{"compound": "Li-Hg compound Li3Hg", "space_group": "Fm-3m, no. 225", "method": "r2SCAN", "phonon energy at which the cumulative resistivity at 77 K reaches 50% of its total [meV]": 4.6}
{"compound": "Ba-Sr-Al-Sn compound BaSr2Al2Sn2", "space_group": "Immm, no. 71", "method": "r2SCAN", "phonon energy at which the cumulative resistivity at 77 K reaches 50% of its total [meV]": 13}
{"compound": "Y-Pd-Cu compound Y4Pd3Cu", "space_group": "Pmm2, no. 25", "method": "r2SCAN", "phonon energy at which the cumulative resistivity at 77 K reaches 50% of its total [meV]": 11}
{"compound": "TbCoSi2", "space_group": "Cmcm", "method": "r2SCAN", "phonon energy at which the cumulative resistivity at 77 K reaches 50% of its total [meV]": 13}
{"compound": "Ti2SnC MAX phase", "space_group": "P63/mmc, no. 194", "method": "PBEsol + spin-orbit coupling", "phonon energy at which the cumulative resistivity at 77 K reaches 50% of its total [meV]": 17}
{"compound": "Sc6SiS5", "space_group": "C2/m, no. 12", "method": "r2SCAN", "phonon energy at which the cumulative resistivity at 77 K reaches 50% of its total [meV]": 20}
{"compound": "Zr4SiN2", "space_group": "Cmcm, no. 63", "method": "r2SCAN", "phonon energy at which the cumulative resistivity at 77 K reaches 50% of its total [meV]": 17}
{"compound": "PdAl2", "space_group": "Fm-3m", "method": "r2SCAN", "phonon energy at which the cumulative resistivity at 77 K reaches 50% of its total [meV]": 12}
{"compound": "V-W-Mo compound VWMo6", "space_group": "P4/mmm, no. 123", "method": "PBEsol + spin-orbit coupling", "phonon energy at which the cumulative resistivity at 77 K reaches 50% of its total [meV]": 23}
{"compound": "La-Rh-In-Sn compound La3RhIn3Sn2", "space_group": "P-62m, no. 189", "method": "PBEsol + spin-orbit coupling", "phonon energy at which the cumulative resistivity at 77 K reaches 50% of its total [meV]": 12}
{"compound": "SrMgPd", "space_group": "Pnma", "method": "r2SCAN", "phonon energy at which the cumulative resistivity at 77 K reaches 50% of its total [meV]": 10}
{"compound": "B2 RuGa", "method": "r2SCAN", "phonon energy at which the cumulative resistivity at 77 K reaches 50% of its total [meV]": 14}
{"compound": "Ti2MnRh2CuGa2", "space_group": "P-4m2", "method": "r2SCAN", "phonon energy at which the cumulative resistivity at 77 K reaches 50% of its total [meV]": 14}
{"compound": "Sr2CuO4 (strontium copper oxide)", "space_group": "I4/mmm, no. 139", "method": "r2SCAN", "phonon energy at which the cumulative resistivity at 77 K reaches 50% of its total [meV]": 26}
{"compound": "MgZn2-type CsNa2", "method": "r2SCAN", "phonon energy at which the cumulative resistivity at 77 K reaches 50% of its total [meV]": 9.2}
{"compound": "Sc-Sn compound ScSn2", "space_group": "I41/amd, no. 141", "method": "PBEsol + spin-orbit coupling", "phonon energy at which the cumulative resistivity at 77 K reaches 50% of its total [meV]": 10}
{"compound": "Y-Ir-In compound Y3Ir2In3", "space_group": "P-62m, no. 189", "method": "PBEsol + spin-orbit coupling", "phonon energy at which the cumulative resistivity at 77 K reaches 50% of its total [meV]": 8.5}
{"compound": "L11 PtCu", "space_group": "R-3m, no. 166", "method": "PBEsol + spin-orbit coupling", "phonon energy at which the cumulative resistivity at 77 K reaches 50% of its total [meV]": 15}
{"compound": "SrCoSi (strontium cobalt silicide)", "space_group": "P4/nmm, no. 129", "method": "r2SCAN", "phonon energy at which the cumulative resistivity at 77 K reaches 50% of its total [meV]": 13}
{"compound": "Ru-Sn compound RuSn2", "space_group": "I4/mcm, no. 140", "method": "r2SCAN", "phonon energy at which the cumulative resistivity at 77 K reaches 50% of its total [meV]": 9.4}
{"compound": "half-Heusler MgNiBi", "space_group": "F-43m, no. 216", "method": "PBEsol + spin-orbit coupling", "phonon energy at which the cumulative resistivity at 77 K reaches 50% of its total [meV]": 11}
{"compound": "L10 TiGa", "method": "r2SCAN", "phonon energy at which the cumulative resistivity at 77 K reaches 50% of its total [meV]": 16}
{"compound": "SmAuSb2 (samarium gold antimonide)", "space_group": "P4/nmm, no. 129", "method": "r2SCAN", "phonon energy at which the cumulative resistivity at 77 K reaches 50% of its total [meV]": 11}
{"compound": "ScRhIrSi2 (scandium rhodium iridium silicide)", "space_group": "I-4m2, no. 119", "method": "PBEsol + spin-orbit coupling", "phonon energy at which the cumulative resistivity at 77 K reaches 50% of its total [meV]": 17}